First-principles data

Task: estimate the HSE06 on r²SCAN geometries result for an O atom (neighbours Ga at 1.83 Å (which has 3 O), Ga at 1.87 Å (4 O), Zn at 1.94 Å (4 O); 2.93 Å from the defect) at an O vacancy (charge +1; the missing O was bonded to 2 In and 1 Ga; nearest metals Ga at 1.8 Å, In at 2.3 Å, In at 2.4 Å, Ga at 3.2 Å and In at 3.4 Å) in amorphous InGaZnO₄ with a low mass density of 5.24 g cm⁻³ (remark: a learned potential made the glass; this form is never the stable one in HSE06).
Answer: net s spin on the atom (in its PAW sphere) 0.007 electrons and net p spin on the atom (in its PAW sphere) 0.060 electrons

Q: What does LAK on r²SCAN geometries give for an O atom (neighbours Ga at 1.82 Å (which has 3 O), Zn at 1.98 Å (4 O), Zn at 2.02 Å (5 O), Zn at 2.34 Å (5 O); 3.15 Å from the defect) at an O vacancy (charge +1; the missing O was bonded to 2 Ga and 1 Zn; nearest metals Ga at 1.8 Å, Zn at 2.2 Å, Ga at 2.9 Å, Zn at 2.9 Å and Ga at 3.2 Å) in gallium zinc oxide (amorphous, 1 Ga per 1 Zn) (remark: a learned potential made the glass; this form is never the stable one in HSE06)?
A: The net s spin on the atom (in its PAW sphere) is 0.005 electrons and the net p spin on the atom (in its PAW sphere) is 0.065 electrons.

Task: estimate the r²SCAN result for an H atom (neighbours Ga at 1.64 Å (which has 4 O), In at 2.14 Å (5 O); nearest O at 2.49 and 2.56 Å) at an O vacancy holding one H (charge 0; as H on metal; the missing O was bonded to 1 In and 2 Ga; nearest metals In at 1.6 Å, Ga at 2.0 Å, Ga at 2.7 Å, Ga at 3.5 Å and In at 3.7 Å) in indium gallium oxide (amorphous, 1 In per 1 Ga) (remark: a learned potential made the glass; this form is never the stable one in HSE06).
Answer: net s spin on the atom (in its PAW sphere) 0.004 electrons

Task: estimate the LAK on r²SCAN geometries result for a Zn atom (neighbours O at 1.91, 1.96, 1.98 and 2.01 Å; nearest metal Zn at 2.86 Å; 3.26 Å from the defect) at interstitial H (charge 0; as H on metal; nearest metals Ga at 1.8 Å, Ga at 2.5 Å, Zn at 2.7 Å, Zn at 3.1 Å and Zn at 3.3 Å) in amorphous indium gallium zinc oxide with an atomic ratio of In:Ga:Zn = 1:3:6 (remark: a learned potential made the glass; this form is never the stable one in HSE06).
Answer: net s spin on the atom (in its PAW sphere) -0.002 electrons, net p spin on the atom (in its PAW sphere) -0.002 electrons and net d spin on the atom (in its PAW sphere) 0.007 electrons

Q: What does LAK on r²SCAN geometries give for a Ga atom (neighbours O at 1.76, 1.83, 1.85 and 1.90 Å; nearest metal Ga at 2.97 Å; 4.24 Å from the defect) at an O vacancy (charge +1; the missing O was bonded to 1 In and 2 Ga; nearest metals Ga at 2.1 Å, In at 2.1 Å, Ga at 2.6 Å, Ga at 2.9 Å and Ga at 3.4 Å) in indium gallium oxide (amorphous, 1 In per 5 Ga) (remark: a learned potential made the glass; it may ionize in a larger cell; this form is never the stable one in HSE06)?
A: The net s spin on the atom (in its PAW sphere) is 0.008 electrons, the net p spin on the atom (in its PAW sphere) is 0.007 electrons and the net d spin on the atom (in its PAW sphere) is 0.001 electrons.

Task: estimate the HSE06 on r²SCAN geometries result for an In atom (neighbours O at 2.09, 2.15, 2.18, 2.25 and 2.28 Å; nearest metal Zn at 2.80 Å; 2.13 Å from the defect) at an O vacancy (charge +1; the missing O was bonded to 1 In, 1 Ga and 2 Zn; nearest metals Ga at 1.9 Å, Zn at 1.9 Å, In at 2.1 Å, Zn at 2.4 Å and In at 3.3 Å) in amorphous indium gallium zinc oxide with an atomic ratio of In:Ga:Zn = 1:1:2 (remark: a learned potential made the glass; it may ionize in a larger cell; this form is never the stable one in HSE06).
Answer: net s spin on the atom (in its PAW sphere) 0.008 electrons, net p spin on the atom (in its PAW sphere) 0.012 electrons and net d spin on the atom (in its PAW sphere) 0.007 electrons

Task: estimate the LAK on r²SCAN geometries result for a Ga atom (neighbours O at 1.82, 1.83 and 1.89 Å; nearest metal Ga at 2.89 Å; 1.87 Å from the defect) at an O vacancy (charge +1; the missing O was bonded to 3 Ga; nearest metals Ga at 1.7 Å, Ga at 1.9 Å, Ga at 2.6 Å, Zn at 3.4 Å and Ga at 3.4 Å) in amorphous indium gallium zinc oxide with an atomic ratio of In:Ga:Zn = 1:4:1 (remark: a learned potential made the glass; this form is never the stable one in HSE06).
Answer: net s spin on the atom (in its PAW sphere) 0.029 electrons, net p spin on the atom (in its PAW sphere) 0.051 electrons and net d spin on the atom (in its PAW sphere) 0.014 electrons

Task: estimate the r²SCAN result for an O atom (neighbours Ga at 1.96 Å (which has 4 O), Ga at 1.96 Å (5 O), Ga at 2.01 Å (5 O), Ga at 2.12 Å (4 O); 2.38 Å from the defect) at an O vacancy (charge +1; the missing O was bonded to 2 Ga and 1 Zn; nearest metals Ga at 1.6 Å, Ga at 1.7 Å, Zn at 2.2 Å, Ga at 2.9 Å and Ga at 3.2 Å) in gallium zinc oxide (amorphous, 5 Ga per 1 Zn) (remark: a learned potential made the glass; this form is never the stable one in HSE06).
Answer: net s spin on the atom (in its PAW sphere) 0.017 electrons and net p spin on the atom (in its PAW sphere) 0.105 electrons

Task: estimate the HSE06 on r²SCAN geometries result for a Zn atom (neighbours O at 1.86, 1.96 and 2.13 Å; nearest metal Zn at 2.51 Å; 2.03 Å from the defect) with the most spin in its sphere at an O vacancy (charge +1; the missing O was bonded to 1 Ga and 3 Zn; nearest metals Zn at 2.0 Å, Zn at 2.1 Å, Zn at 2.3 Å, Zn at 3.0 Å and Ga at 3.0 Å) in gallium zinc oxide (amorphous, 1 Ga per 2 Zn) (remark: a learned potential made the glass; this form is never the stable one in HSE06).
Answer: net s spin on the atom (in its PAW sphere) 0.067 electrons, net p spin on the atom (in its PAW sphere) 0.064 electrons and net d spin on the atom (in its PAW sphere) 0.003 electrons

Q: What does r²SCAN give for a Zn atom (neighbours O at 1.96, 1.98, 1.99 and 2.05 Å; nearest metal Zn at 2.86 Å; 3.84 Å from the defect) at interstitial H (charge 0; as H on metal; nearest metals Zn at 1.9 Å, Zn at 2.2 Å, Zn at 2.7 Å, Zn at 2.7 Å and Zn at 2.9 Å) in indium zinc oxide (amorphous, 1 In per 3 Zn) (remark: a learned potential made the glass; this form is never the stable one in HSE06)?
A: The net s spin on the atom (in its PAW sphere) is 0.000 electrons, the net p spin on the atom (in its PAW sphere) is 0.003 electrons and the net d spin on the atom (in its PAW sphere) is 0.005 electrons.

Q: What does r²SCAN give for an In atom (neighbours O at 2.07, 2.09, 2.10, 2.14 and 2.39 Å; nearest metal Ga at 3.28 Å; 5.76 Å from the defect) at an O vacancy (charge +1; the missing O was bonded to 2 Ga and 1 Zn; nearest metals Ga at 1.8 Å, Zn at 2.1 Å, Ga at 2.2 Å, Zn at 2.8 Å and Ga at 3.2 Å) in amorphous In-Ga-Zn oxide (In:Ga:Zn = 2:3:1) (remark: a learned potential made the glass; it may ionize in a larger cell; this form is never the stable one in HSE06)?
A: The net s spin on the atom (in its PAW sphere) is 0.003 electrons, the net p spin on the atom (in its PAW sphere) is 0.000 electrons and the net d spin on the atom (in its PAW sphere) is 0.000 electrons.

Task: estimate the HSE06 on r²SCAN geometries result for a Ga atom (neighbours O at 1.83, 1.85 and 1.91 Å; H at 1.62 Å; nearest metal Ga at 2.86 Å; 1.62 Å from the defect) at an O vacancy holding one H (charge 0; as H on metal; the missing O was bonded to 1 In and 3 Ga; nearest metals Ga at 1.7 Å, In at 2.2 Å, Ga at 2.3 Å, Ga at 2.4 Å and Ga at 3.0 Å) in amorphous In-Ga-Zn oxide (In:Ga:Zn = 1:3:2) (remark: a learned potential made the glass; this form is never the stable one in HSE06).
Answer: net s spin on the atom (in its PAW sphere) 0.011 electrons, net p spin on the atom (in its PAW sphere) 0.025 electrons and net d spin on the atom (in its PAW sphere) 0.004 electrons

Task: estimate the HSE06 on r²SCAN geometries result for an O atom (neighbours Zn at 1.98 Å (which has 4 O), In at 2.08 Å (5 O), In at 2.16 Å (5 O), In at 2.31 Å (6 O); 2.43 Å from the defect) at interstitial H (charge 0; as H on metal; nearest metals Zn at 1.7 Å, In at 2.1 Å, In at 3.0 Å, In at 3.1 Å and In at 3.2 Å) in indium zinc oxide (amorphous, 5 In per 1 Zn) (remark: a learned potential made the glass; the structure isn't a minimum in HSE06; this form is never the stable one in HSE06).
Answer: net s spin on the atom (in its PAW sphere) 0.004 electrons and net p spin on the atom (in its PAW sphere) 0.072 electrons

Q: What does LAK on r²SCAN geometries give for a Ga atom (neighbours O at 1.87, 1.89 and 1.91 Å; nearest metal Zn at 3.18 Å; 1.8 Å from the defect) with the most spin in its sphere at an O vacancy (charge +1; the missing O was bonded to 1 In, 1 Ga and 1 Zn; nearest metals Ga at 1.8 Å, Zn at 2.1 Å, In at 2.4 Å, Zn at 3.3 Å and Zn at 3.8 Å) in amorphous indium gallium zinc oxide with an atomic ratio of In:Ga:Zn = 5:1:6 (remark: a learned potential made the glass; it may ionize in a larger cell; this form is never the stable one in HSE06)?
A: The net s spin on the atom (in its PAW sphere) is 0.122 electrons, the net p spin on the atom (in its PAW sphere) is 0.096 electrons and the net d spin on the atom (in its PAW sphere) is 0.008 electrons.

Task: estimate the r²SCAN result for an O atom (neighbours Ga at 1.80 Å (which has 3 O), Zn at 1.93 Å (4 O), In at 2.18 Å (6 O); 4.39 Å from the defect) at an O vacancy holding one H (charge 0; as H on metal; the missing O was bonded to 1 In and 2 Ga; nearest metals Ga at 1.9 Å, In at 2.1 Å, Ga at 2.6 Å, Zn at 2.7 Å and In at 3.3 Å) in amorphous indium gallium zinc oxide with an atomic ratio of In:Ga:Zn = 1:2:1 (remark: a learned potential made the glass; this form is never the stable one in HSE06).
Answer: net s spin on the atom (in its PAW sphere) 0.003 electrons and net p spin on the atom (in its PAW sphere) 0.038 electrons

Q: What does HSE06 on r²SCAN geometries give for an In atom (neighbours O at 2.09, 2.17, 2.25 and 2.31 Å; H at 2.09 Å; nearest metal In at 2.94 Å; 1.97 Å from the defect) with the most spin in its sphere at an O vacancy holding one H (charge 0; as H on metal; the missing O was bonded to 3 In and 1 Ga; nearest metals In at 2.0 Å, Ga at 2.1 Å, In at 2.2 Å, In at 2.3 Å and Zn at 3.2 Å) in amorphous indium gallium zinc oxide with an atomic ratio of In:Ga:Zn = 3:1:2 (remark: a learned potential made the glass; it may ionize in a larger cell; this form is never the stable one in HSE06)?
A: The net s spin on the atom (in its PAW sphere) is 0.088 electrons, the net p spin on the atom (in its PAW sphere) is 0.053 electrons and the net d spin on the atom (in its PAW sphere) is 0.011 electrons.

Q: What does LAK on r²SCAN geometries give for an In atom (neighbours O at 2.07, 2.16, 2.18, 2.31 and 2.37 Å; nearest metal In at 3.23 Å; 2.38 Å from the defect) at an O vacancy (charge +1; the missing O was bonded to 4 In; nearest metals In at 2.2 Å, In at 2.3 Å, In at 2.3 Å, In at 2.4 Å and In at 3.6 Å) in indium gallium oxide (amorphous, 3 In per 1 Ga) (remark: a learned potential made the glass; it may ionize in a larger cell; this form is never the stable one in HSE06)?
A: The net s spin on the atom (in its PAW sphere) is 0.011 electrons, the net p spin on the atom (in its PAW sphere) is 0.008 electrons and the net d spin on the atom (in its PAW sphere) is 0.005 electrons.

Q: What does LAK on r²SCAN geometries give for a Ga atom (neighbours O at 1.80, 1.90 and 1.91 Å; H at 1.92 Å; nearest metal Ga at 2.77 Å; 1.62 Å from the defect) with the most spin in its sphere at an O vacancy holding one H (charge 0; as H on metal; the missing O was bonded to 4 Ga; nearest metals Ga at 1.6 Å, Ga at 2.0 Å, Ga at 2.2 Å, Ga at 2.2 Å and Ga at 3.3 Å) in amorphous Ga2O3 (remark: a learned potential made the glass; it may ionize in a larger cell; this form is never the stable one in HSE06)?
A: The net s spin on the atom (in its PAW sphere) is 0.103 electrons, the net p spin on the atom (in its PAW sphere) is 0.089 electrons and the net d spin on the atom (in its PAW sphere) is 0.006 electrons.

Task: estimate the r²SCAN result for a Ga atom (neighbours O at 1.82, 1.82 and 1.86 Å; nearest metal In at 2.82 Å; 1.54 Å from the defect) at an O vacancy (charge +1; the missing O was bonded to 1 In and 2 Ga; nearest metals Ga at 1.5 Å, Ga at 2.1 Å, In at 2.2 Å, Ga at 3.4 Å and Ga at 3.4 Å) in amorphous In-Ga oxide (In:Ga = 1:2) (remark: a learned potential made the glass; this form is never the stable one in HSE06).
Answer: net s spin on the atom (in its PAW sphere) 0.042 electrons, net p spin on the atom (in its PAW sphere) 0.084 electrons and net d spin on the atom (in its PAW sphere) 0.015 electrons

Q: What does LAK on r²SCAN geometries give for a Zn atom (neighbours O at 1.93, 1.94 and 2.12 Å; nearest metal In at 2.98 Å; 1.89 Å from the defect) at an O vacancy (charge +1; the missing O was bonded to 2 In, 1 Ga and 1 Zn; nearest metals Ga at 1.8 Å, Zn at 1.9 Å, In at 2.7 Å, In at 2.8 Å and Zn at 3.3 Å) in amorphous indium gallium zinc oxide with an atomic ratio of In:Ga:Zn = 2:1:2 (remark: a learned potential made the glass; this form is never the stable one in HSE06)?
A: The net s spin on the atom (in its PAW sphere) is 0.050 electrons, the net p spin on the atom (in its PAW sphere) is 0.046 electrons and the net d spin on the atom (in its PAW sphere) is 0.004 electrons.

Task: estimate the r²SCAN result for an In atom (neighbours O at 2.14, 2.16, 2.19, 2.30, 2.37 and 2.40 Å; nearest metal Zn at 3.27 Å; 4.62 Å from the defect) at an O vacancy (charge +1; the missing O was bonded to 2 In and 1 Zn; nearest metals In at 1.9 Å, In at 2.0 Å, Zn at 2.1 Å, Zn at 3.4 Å and Zn at 3.4 Å) in indium zinc oxide (amorphous, 1 In per 1 Zn) (remark: a learned potential made the glass; it may ionize in a larger cell; this form is never the stable one in HSE06).
Answer: net s spin on the atom (in its PAW sphere) 0.003 electrons, net p spin on the atom (in its PAW sphere) 0.001 electrons and net d spin on the atom (in its PAW sphere) 0.000 electrons

Task: estimate the HSE06 on r²SCAN geometries result for an O atom (neighbours Ga at 1.81 Å (which has 3 O), Zn at 1.99 Å (4 O), In at 2.11 Å (6 O); 2.96 Å from the defect) at an O vacancy (charge +1; the missing O was bonded to 1 Ga and 2 Zn; nearest metals Zn at 1.8 Å, Ga at 1.9 Å, Zn at 2.3 Å, Zn at 3.5 Å and Zn at 3.6 Å) in amorphous indium gallium zinc oxide with an atomic ratio of In:Ga:Zn = 1:1:4 (remark: a learned potential made the glass; this form is never the stable one in HSE06).
Answer: net s spin on the atom (in its PAW sphere) 0.007 electrons and net p spin on the atom (in its PAW sphere) 0.085 electrons

Task: estimate the LAK on r²SCAN geometries result for an In atom (neighbours O at 2.10, 2.13, 2.18, 2.25 and 2.30 Å; H at 2.05 Å; nearest metal Zn at 2.72 Å; 2.05 Å from the defect) at interstitial H (charge 0; as H on metal; nearest metals Zn at 1.8 Å, In at 2.0 Å, Zn at 2.8 Å, Zn at 2.9 Å and Zn at 3.0 Å) in amorphous In-Zn oxide (In:Zn = 1:5) (remark: a learned potential made the glass; the structure isn't a minimum in HSE06; this form is never the stable one in HSE06).
Answer: net s spin on the atom (in its PAW sphere) -0.006 electrons, net p spin on the atom (in its PAW sphere) 0.012 electrons and net d spin on the atom (in its PAW sphere) 0.015 electrons

Task: estimate the LAK on r²SCAN geometries result for an In atom (neighbours O at 2.15, 2.17, 2.21, 2.30, 2.42, 2.46 and 2.58 Å; nearest metal In at 3.08 Å; 4.04 Å from the defect) at an O vacancy (charge +1; the missing O was bonded to 4 In; nearest metals In at 1.9 Å, In at 2.1 Å, In at 2.3 Å, In at 2.5 Å and Ga at 3.4 Å) in indium gallium oxide (amorphous, 2 In per 1 Ga) (remark: a learned potential made the glass; it may ionize in a larger cell; this form is never the stable one in HSE06).
Answer: net s spin on the atom (in its PAW sphere) 0.005 electrons, net p spin on the atom (in its PAW sphere) 0.000 electrons and net d spin on the atom (in its PAW sphere) 0.000 electrons

Task: estimate the LAK on r²SCAN geometries result for an In atom (neighbours O at 2.06, 2.11, 2.12, 2.13, 2.40 and 2.47 Å; nearest metal In at 3.11 Å; 4.9 Å from the defect) at an O vacancy (charge +1; the missing O was bonded to 2 In and 2 Ga; nearest metals Ga at 1.8 Å, Ga at 1.9 Å, In at 2.2 Å, In at 2.4 Å and Ga at 3.5 Å) in amorphous In-Ga-Zn oxide (In:Ga:Zn = 3:2:1) (remark: a learned potential made the glass; this form is never the stable one in HSE06).
Answer: net s spin on the atom (in its PAW sphere) 0.004 electrons, net p spin on the atom (in its PAW sphere) 0.005 electrons and net d spin on the atom (in its PAW sphere) 0.002 electrons

Q: What does HSE06 on r²SCAN geometries give for an O atom (neighbours Ga at 1.84 Å (which has 3 O), Zn at 1.89 Å (4 O), Zn at 2.01 Å (4 O), Zn at 2.41 Å (4 O); 2.44 Å from the defect) at an O vacancy (charge +1; the missing O was bonded to 1 Ga and 3 Zn; nearest metals Ga at 1.7 Å, Zn at 1.9 Å, Zn at 2.2 Å, Zn at 2.7 Å and Zn at 3.3 Å) in amorphous Ga-Zn oxide (Ga:Zn = 1:5) (remark: a learned potential made the glass; the structure isn't a minimum in HSE06; this form is never the stable one in HSE06)?
A: The net s spin on the atom (in its PAW sphere) is 0.003 electrons and the net p spin on the atom (in its PAW sphere) is 0.061 electrons.